{"compound": "Co2Ni2Pt", "space_group": "I4/mmm", "method": "DFT-r2SCAN", "volume [Å³/atom]": 11.8}